Computed values

IrAl (Pm-3m), randomly placed Cl atoms on Ir sites, 2.8 per 100 lattice sites, or 6% of the Ir sites, atoms at rest, averaged over directions by LDA + Kubo-Greenwood on PBEsol geometries (remark: not checked against measurements; spin-orbit coupling, which is left out, would probably raise it; many defects may have changed form on relaxing) => ρ_res 82.5 micro-ohm cm, residual electrical resistivity normalized by defect concentration 29 μΩ cm per % of sites
Ta2N (P-3m1), randomly placed C atoms on N sites, 6.1 per 100 lattice sites, or 18% of the N sites, atoms at rest, averaged over directions by PBEsol + Kubo-Greenwood (remark: not checked against measurements; the extrapolation to zero broadening is over 20% unsure; may be somewhat high, as the method gives the perfect crystal a resistivity too) => ρ_res 4.0 micro-ohm cm, residual electrical resistivity normalized by defect concentration 0.66 μΩ cm per % of sites
zirconium trialuminide (I4/mmm), randomly distributed Zr_Al substitutional defects, Strukturbericht D023, 5.8 defects/100 lattice sites = 8% of Al sites, directional average without thermal displacements by PBEsol + Kubo-Greenwood (remark: not checked against measurements) => ρ_res 147 micro-ohm cm, residual electrical resistivity normalized by defect concentration 25 μΩ cm per % of sites
rhodium (Fm-3m), randomly distributed Si_Rh substitutional defects, mean over directions with stationary atoms, 2.9 defects for every 100 sites of the host lattice by PBEsol + Kubo-Greenwood (remark: not checked against measurements) => ρ_res 10.4 micro-ohm cm, residual electrical resistivity normalized by defect concentration 3.6 μΩ cm per % of sites
Al3Lu (Pm-3m), randomly located lutetium vacancy defects (V_Lu), 5.8 defects per 100 lattice sites, i.e. 23% of the Lu sublattice, static lattice, directionally averaged by LDA + Kubo-Greenwood on PBEsol geometries (remark: not checked against measurements) => ρ_res 55.1 micro-ohm cm, residual electrical resistivity normalized by defect concentration 9.6 μΩ cm per % of sites
LuSi (Cmcm), randomly placed Si vacancies, 6.2 per 100 lattice sites, or 12% of the Si sites, atoms at rest, averaged over directions by LDA + Kubo-Greenwood on PBEsol geometries (remark: not checked against measurements) => ρ_res 127 micro-ohm cm, residual electrical resistivity normalized by defect concentration 20 μΩ cm per % of sites
titanium carbide (Fm-3m), randomly distributed N_C substitutional defects, 12.0 defects per 100 lattice sites, i.e. 24% of the C sublattice, static lattice, directionally averaged by PBEsol + Kubo-Greenwood (remark: not checked against measurements; the extrapolation to zero broadening is over 20% unsure; unreliable and perhaps mostly an artifact, as the method gives even the perfect crystal a sizable resistivity) => ρ_res 14.6 micro-ohm cm, residual electrical resistivity normalized by defect concentration 1.2 μΩ cm per % of sites
Mo (Im-3m), randomly placed interstitial O atoms, 12.0 per 100 lattice sites, atoms at rest, averaged over directions by r2SCAN + Kubo-Greenwood on PBEsol geometries (remark: not checked against measurements) => ρ_res 77.4 micro-ohm cm, residual electrical resistivity normalized by defect concentration 6.5 μΩ cm per % of sites